Computed values

- amorphous Ga-Zn mixed oxide with a molar Ga-to-Zn ratio of 1:2, Ga atom (bonded to 5 O; 3.10 Å from the defect) at an O vacancy (charge 0; the missing O was bonded to 3 Ga and 1 Zn; nearest metals Ga at 1.6 Å, Ga at 1.7 Å, Ga at 2.1 Å, Zn at 2.4 Å and Ga at 3.1 Å): r2SCAN meta-GGA (remark: not checked against measurements; a learned potential made the glass; with the core hole its sign may differ) initial-state Ga 1s binding-energy shift (relative to its element's mean in the defect-free film) -0.03 eV, initial-state Ga 1s binding-energy shift (relative to the same atom without the defect) -0.06 eV
- SiO2/Al0.25Ga0.75N (polar faces), N atom (bonded to 1 Si at 1.74 Å, 1 Al at 2.00 Å and 2 Ga at 2.02 to 2.05 Å; bonded to the added Si; 1.3 Å into the Al0.25Ga0.75N from the interface at the metal face (0001) of Al0.25Ga0.75N) at a Ga dangling bond (backed by three N) with Si in place of the Ga (charge +2; 1.6 Å into the Al0.25Ga0.75N from the interface at the metal face (0001) of Al0.25Ga0.75N) in a stack: HSE06 ΔSCF (remark: atoms' shifts narrowly missed their lab check; one small model of the interface) core-level N 1s binding-energy shift (relative to the same atom without the defect) 1.65 eV
- bare Ru(0001), band of the antisymmetric Ru-B stretch of B bonded to three Ru (the lower in wavenumber of 2 such; one mode per cell) at the reacting site after the step BH3 → BH2* + H*, 1.0 nm² cell: r2SCAN+rVV10 (remark: not checked against measurements; the product may have lower forms) infrared intensity (per cell, field normal to the surface) 0.5 km/mol
- FeCl2 (10-14) surface, reaction FeI* + Cl* + HI(g) → FeI2* + HCl(g) at a top Fe atom (originally bonded to 5 Cl), A = 1.50 nm² per surface cell: r2SCAN+rVV10 (remark: not checked against measurements) reaction energy of the ligand's uptake -0.05 eV
- wurtzite gallium(III) nitride (P63mc, #186), Li_Ga-Sc_Ga pair, charge 0, spin 1, about Cs symmetry, nucleus: Ga with 4 N at 1.93 to 1.96 Å, 1.96 Å from the atom with the most spin, mean of 2 alike: HSE06 hybrid DFT (remark: the isotropic part lacks core polarization) isotropic ⁶⁹Ga hyperfine coupling a -48.5 MHz, axial ⁶⁹Ga hyperfine coupling b (A∥ = a + 2b) 1.45 MHz
- amorphous InGaZnO4 with 6.9 OH/nm², band of the C-C stretch of CH3 bonded to C (mixed with the rock of CH3 bonded to C; the lower in wavenumber of 2 such; 2 modes per cell) at the reacting site after the step O-H* + Si(OEt)4 → O-Si(OEt)3* + EtOH, A_cell = 1.2 nm²: DFT (PBEsol) (remark: not checked against measurements; one small patch, and a learned potential made the glass; the product may have lower forms; rough, from few k-points) infrared intensity (per cell, summed over both in-plane directions) 130 km/mol
- elementary step *CNH2 → *CNH + *H on tetragonal-phase MoSi2(110) with mixed Mo/Si termination: r2SCAN+rVV10//rev-vdW-DF2 (remark: not checked against measurements) reaction energy (each species adsorbed separately) 0.74 eV
- initially clean Nb(110) after adsorption of 13.0 S atoms per nm², A = 0.92 nm² per surface cell: RPBE//r2SCAN+rVV10 (remark: a rebuilt layer, which a real surface needn't reach; r2SCAN+rVV10 missed its lab check on level shifts) work function 3.94 eV, change in work function from the unmodified surface -0.44 eV
- vapor-phase conversion of HfF4 and In(CH3)3 into Hf(CH3)F3 and In(CH3)2F by exchange of ligands: ωB97X-D3(BJ) Hf-F distance (reacting bond in the first reactant) 1.90 Å, Hf-F Mayer bond order (reacting bond in the first reactant) 0.98, Hirshfeld charge on the Hf in the first reactant 1.07 e, In-C distance (reacting bond in the second reactant) 2.15 Å, In-C Mayer bond order (reacting bond in the second reactant) 1.03, Hirshfeld charge on the In in the second reactant 0.60 e
- iridium monosilicide (Pnma, #62), point defect I_i, another low-energy configuration, substitutional I on the Si sublattice with the ejected Si left off-lattice, I with 6 Ir and 2 Si neighbors and 0.12 Å from the closest Si site of the perfect crystal: RPBE on rescaled r2SCAN geometries (remark: not checked against measurements; the lowest interstitial has a host atom off its site, which may take a high barrier to reach; the small cell strains the interstitial, raising its energy) relative energy (above r2SCAN's most stable site, which has I next to 6 Ir and 3 Si, host Si displaced off the lattice sites; without zero-point energy) 0.01 eV
- wurtzite-type Al0.75Sc0.25N containing Zr at 6.25% of cation sites and charge-balancing cation vacancies at 2.08% of cation sites, biaxially strained (0%) (0001) film, single Al32Sc12Zr3N48 SQS, coherent polarization reversal through the layered hexagonal phase: HSE06 on r2SCAN+rVV10 geometries calculated band gap (at the transition state) 2.67 eV
- gaseous Al(CF3)Cl2, name: dichloro(trifluoromethyl)aluminium: binary-encounter-Bethe (BEB) theory on G0W0 levels//ωB97X-D3(BJ) (remark: this method missed its lab check) peak total electron-impact ionization cross section 13.5 Å²